Calculated properties

formula; symmetry; case; experimental value; theory; remark; result
Al4Pt2Rh; C2/m, monoclinic; -; -; HSEsol; -; volume 14.8 Å³/atom
Hg4Zn3Te7; Cm; In substituting for Hg (site 4 of 4), 1 in 12; -; DFT-r2SCAN; -; "lattice parameter a 7.779 Å; unit cell dimension b 4.525 Å; lattice constant c 26.10 Å; mean distance between the dopant and its 4 nearest neighbours 2.828 Å; relative change in volume per atom 0.729 %"
Al6CuCoPt4; I4/mmm, tetragonal; -; -; DFT-PBEsol; -; volume 13.6 Å³/atom
Bi2Ca2Sr2S; Fmmm, orthorhombic; -; -; DFT-PBEsol; doubtful; CBM effective mass 0.23 m_e
BiSbSSe2; Cm, monoclinic; -; -; DFT (LDA); -; CBM effective mass 0.23 m_e
Ag3TeS3F; R3m, rhombohedral; -; -; WC; -; calculated VBM–CBM gap 1.12 eV
TiTe; P4/nmm, tetragonal; ultrathin sheet, number of layers: 1; -; HISS; -; density of states within about 0.2 eV of the Fermi energy 0.489 states/eV per atom
Al4Cu2Fe; I4/mmm, tetragonal; (101)-oriented surface, 11.5-Å-thick slab; -; DFT-PBEsol; -; surface energy 1.66 J m⁻²
TlSe-type In0.5Ga0.5Te; -; Fe substitutional on Ga (Fe_{Ga}), 1 of 8 replaced; -; DFT-r2SCAN; -; "lattice parameter a 8.526 Å; lattice constant c 6.766 Å; relative change in volume per atom -0.702 %"
Bi2ScSbSe6; Cm, monoclinic; ultrathin sheet, thickness of 2 layers; -; HSE06+D3; -; "calculated min. direct gap 1.404 eV; orientationally averaged effective hole mass (harmonic average) 0.751 m_e"
alpha-TeO2; -; (100)-oriented surface, 9.7-Å-thick slab; -; HSE03; -; valence band maximum below the vacuum level 6.32 eV
Zn3NiLa2; Pmm2, orthorhombic; Cd substitutional on Zn (Cd_{Zn}) (next to 1 Ni and 2 Zn), 1 of 12 replaced; -; BEEF-vdW; -; substitutional energy 0.16 eV
Mo7CrN8; P3m1; Bi substituting for Mo (site 3 of 3), 1 in 14; -; r2SCAN+rVV10; -; substitutional energy 5.99 eV
Bi2Te3; Pnma, orthorhombic; ultrathin sheet, thickness of 2 layers; Bi2Te3 (R-3m): ionisation energy = 5.3 eV (photoemission threshold); r2SCAN+D3(BJ); -; valence band maximum below the vacuum level 5.18 eV
Cd2OS; I-42d, tetragonal; P substitutional on S (P_{S}), 25% P doping; -; PBE0; -; "total spin moment ms of the cell 1 Bohr magnetons; highest spin moment of any atom 0.299 Bohr magnetons"
Ru6Hf2C; Fm-3m, cubic; (111)-oriented surface, 9.1-Å-thick slab; -; DFT-HSE06; -; density of states within about 0.2 eV of the Fermi energy 0.667 states/eV per atom
SrFeB; P4/nmm; (100) surface, 5.5 Å film; -; optB88-vdW; -; "density of states within about 0.2 eV of the Fermi energy 0.901 states/eV per atom; degree of spin polarisation around EF -32.15 %; highest spin moment of any atom 1.010 Bohr magnetons"
MnCu3La2Ge4; C222, orthorhombic; Sb substitutional on Ge (Sb_{Ge}) (site 1 of 3), 1 of 12 replaced; -; DFT-PBEsol; -; "density of states within about 0.4 eV of the Fermi energy 0.447 states/eV per atom; degree of spin polarisation around EF -14.50 %; total spin moment ms of the cell 11.3 Bohr magnetons; highest spin moment of any atom 3.362 Bohr magnetons"
CuCd2MgO4; Cmmm, orthorhombic; -; -; DFT (LDA); doubtful: it includes the strain energy of another functional's geometry; MgCd3O4–MgCu3O4 mixing energy (Cmmm endmembers as reference) 82.81 meV per atom
Cu3AuSr2As4; P-4m2, tetragonal; Al substitutional on As (Al_{As}) (site 1 of 3), 1 of 16 replaced; -; DFT-r2SCAN; -; density of states within about 0.4 eV of the Fermi energy 0.321 states/eV per atom
PtCaGe; Imm2, orthorhombic; -; -; DFT-r2SCAN; -; "lattice parameter a 4.329 Å; unit cell dimension b 7.321 Å; lattice constant c 7.486 Å"
ZnCdMgSe3; Imm2, orthorhombic; Fe substitutional on Zn (Fe_{Zn}), 1 of 5 replaced; -; N12; -; calculated occupied-unoccupied gap 0.000 eV
ordered SnSe1.5Te0.5; Pm, monoclinic; ultrathin sheet, number of layers: 1; -; r2SCAN+D3(BJ)-ATM+SOC; doubtful; valence band maximum below the vacuum level 5.69 eV
Pd5NbMg4; P4/mmm, tetragonal; neutral vacant Nb site (Va_{Nb}), 40-atom simulation cell, with respect to the elemental phases; -; PET-OMat-S (machine-learned potential); -; formation enthalpy 1.81 eV